Computed values

Calculations on Ba2 O6 Sn1 Ti1 (P4mm) with DFT-PBEsol (remark: doubtful: it includes the strain energy of another functional's geometry) yield an enthalpy of mixing ΔH_mix from the R3m end members BaTiO3 and BaSnO3 of -5.230 meV atom⁻¹.

In the lab, undoped SiO2 (quartz, P3121) shows a band gap of 9.0 eV (approximate). Calculations on an antimony-on-silicon substitution (Sb_Si) in alpha-cristobalite silicon(IV) oxide (25% Sb) with MS2 yield a calculated maximum gap around the Fermi energy of 3.146 eV and a calculated gap between the highest occupied and lowest unoccupied levels of 0.781 eV.

With DFT-PBEsol, we obtain for a film with its surfaces parallel to the (10-10) planes of indium mononitride (about 12 Å thick, with Sc for the outermost In) an electron affinity χ of 2.94 eV.

Calculations on Ge1 Si3 W2 (Fdd2) with DFT (LDA) yield a lattice constant a of 6.434 Å, a unit cell dimension b of 6.439 Å and a cell parameter along the c axis of 15.75 Å.

Calculations on a sheet of HfS2 with DFT-HSE06 yield a calculated band-gap energy of 2.00 eV.

With DFT (LDA), we obtain for a 2D sheet of Br1 Cl1 Cu1 (Cm) (3 layers) an electronic DOS in a window of about ±0.2 eV centered on the Fermi energy of 0.761 states/eV per atom.

With WC, we obtain for Bi2 Cs1 (Fd-3m) (remark: doubtful) an electronic DOS in a window of about ±0.4 eV centered on the Fermi energy of 0.599 states/eV per atom.

Calculations on Cd2 Se2 Te1 Zn1 (P3m1) with DFT-PBE yield a cell volume per atom of 29.5 Å3/atom.